DFT results

[HSE06 on r2SCAN geometries] melt-quenched amorphous InGaZnO4 (quench rate 3 K/ps), In atom (neighbours O at 2.10, 2.17, 2.20, 2.20 and 2.48 Å; nearest metal Ga at 2.93 Å; 1.89 Å from the defect) at an O vacancy (charge +1; the missing O was bonded to 2 In and 1 Ga; nearest metals Ga at 1.7 Å, In at 1.9 Å, In at 2.4 Å, Zn at 3.2 Å and Zn at 3.3 Å) (remark: a learned potential made the glass; this form is never the stable one in HSE06): s-like net spin within the atom's PAW radius = 0.042 electrons, atomic p spin population (PAW sphere) = 0.047 electrons, on-site d spin population (PAW sphere) = 0.017 electrons
[r2SCAN on r2SCAN+rVV10 geometries] dried a-SiO2 slab with a free OH coverage of 1.4 nm⁻² and strained Si exposed at the surface, surface O atom (bonded to H and Si; donating an H bond to O; 2.5 Å below the adsorbate-free surface's top heavy atom) beside reacted acetic acid (split into C2H3O2 (on Si) and H (on O)), areal coverage of 0.69 per square nanometer (remark: one small patch, and a learned potential made the glass; the surface is metastable, as it has a lower form; other products may be lower): ground-state q_Bader(O) = -1.50 e, net Bader charge of the core-ionized oxygen atom, core-hole charge included = -0.87 e
[r2SCAN+rVV10] chlorinated monoclinic HfO2(-111), with 2.3 terminal Cl and 6.9 bridging Cl per nm², surface Cl atom (bonded to 2 Hf; 0.5 Å below the surface's top heavy atom; one of 6 alike): smallest bonded Cl–Hf distance = 2.56 angstrom, d_max(Cl–Hf) = 2.70 angstrom
[rev-vdW-DF2 on r2SCAN+rVV10 geometries] Pd adatom on free-standing graphene with a F-passivated six-atom pore (one ring missing), one F on each of the 6 rim atoms (remark: not checked against measurements): penetration barrier through the sheet from the landing site = 1.86 eV